Simulation summary

| compound | symmetry | experiment | functional | result |
|---|---|---|---|---|
| LiV₃O₄ | I4/mmm | - | r²SCAN | magnetic moment 0.00 Bohr magnetons per atom |
| LiEuAs | P6̄m2 | - | r²SCAN | ρ 5.75 g/cm³; energy above the lowest-energy combination of other phases 87 meV atom⁻¹; energy of cohesion 3.33 eV atom⁻¹; density of states at the Fermi level 0.50 per eV per atom |
| LiTlSe | P6₃/mmc | - | r²SCAN+rVV10 | ρ 6.55 g/cm³; energy of cohesion 3.05 eV atom⁻¹ |
| K2CoTe2 | Ibam | - | r²SCAN+rVV10 | ρ 3.83 g/cm³; energy above the lowest-energy combination of other phases 21 meV atom⁻¹; energy of cohesion 3.16 eV atom⁻¹ |
| Ca₂MnN₃ | Immm | - | r²SCAN+rVV10 | mean atomic volume 13.1 Å^3/atom |
| Co₂ZnGeSi | P3m1 | - | r²SCAN | magnetic moment 0.00 Bohr magnetons per atom |
| Fe₂TaSi | Fm3̄m | - | r²SCAN | ρ 10.73 g/cm³; energy of cohesion 5.78 eV atom⁻¹; density of states at the Fermi level 0.26 per eV per atom |
| Ba2HfReO6 | Fm-3m | - | r²SCAN | ΔE_f -2.98 eV atom⁻¹ |
| barium metatantalate | P4/mmm | BaTa2O6 (hexagonal, P6/mmm): density = 7.65 g/cm³ (experimental density) | r²SCAN | ρ 7.77 g/cm³; energy above the lowest-energy combination of other phases 56 meV atom⁻¹; energy of cohesion 7.12 eV atom⁻¹ |
| Hg3ReO6 | P-1 | - | r²SCAN+rVV10 | ρ 7.87 g/cm³; energy of cohesion 3.74 eV atom⁻¹ |
| magnesium azide | Ama2 | - | r²SCAN | ΔE_f 0.09 eV atom⁻¹ |
| rutile molybdenum dioxide | - | formation enthalpy = -130 kcal/mol (tetragonal, TiO2 type, 298 K) | r²SCAN+U | ΔE_f -2.05 eV atom⁻¹ |
| RbTlI₂ | I4₁/amd | - | r²SCAN | magnetic moment 0.00 Bohr magnetons per atom |
| Th₂N₂Se | P3̄m1 | - | GGA-PBE | ΔE_f -1.92 eV atom⁻¹ |
| BaNiH3 | Pm-3m | - | r²SCAN | ρ 5.87 g/cm³; energy above the lowest-energy combination of other phases 101 meV atom⁻¹; energy of cohesion 3.10 eV atom⁻¹; density of states at the Fermi level 0.23 per eV per atom |
| Ba₃Mn₉Sb₂As₆ | I4̄m2 | - | r²SCAN+rVV10 | mean atomic volume 23.4 Å^3/atom |